Calculated properties

ZnAsSe2S (P-1) by r2SCAN+D4 (remark: doubtful) -> mean electron mass 0.20 electron masses
InB4PSb3As (P1) by r²SCAN (remark: doubtful) -> mean electron mass 0.30 electron masses
CaCd2ZnSe4 (R3m) by r2SCAN+D3(BJ) -> mean electron mass 0.14 electron masses
LuNa2S3ScSe (Pm, No. 6) by r2SCAN+SOC (remark: doubtful) -> mean electron mass 0.67 electron masses
AlCu2S3ScSe (P1, No. 1) by GGA-PBEsol -> mean electron mass 0.79 electron masses
As2GaIn2P (Imm2, No. 44) by r²SCAN -> mean electron mass 0.04 electron masses
Ag2Li2Se4Ti (C222, No. 21) by r2SCAN+rVV10 -> mean electron mass 1.39 electron masses
H6LiNa3Rb2 (C2, No. 5) by GGA-PBEsol -> mean electron mass 0.66 electron masses
AgNaTe (Cmme, No. 67) by HSE -> mean electron mass 0.39 electron masses
LuNbS4 (P2/c, No. 13) by vdW-DF2 -> mean electron mass 1.15 electron masses
BGa4NP4 (Cm, No. 8) by r²SCAN -> mean electron mass 0.34 electron masses
LiNbOsPb (F-43m, No. 216) by mBEEF -> mean electron mass 0.43 electron masses
BaO2S2SrZn2 (P3m1, No. 156) by r2SCAN+D3(BJ) -> mean electron mass 0.27 electron masses
O4PtS (I-4, No. 82) by GGA-PBEsol -> mean electron mass 3.74 electron masses
PbRaSe2 (R-3m, No. 166) by r²SCAN -> mean electron mass 0.25 electron masses
InAl3P3Sb (P3m1) by LDA (remark: doubtful: the gap is so narrow that the bands may be inverted) -> mean electron mass 0.17 electron masses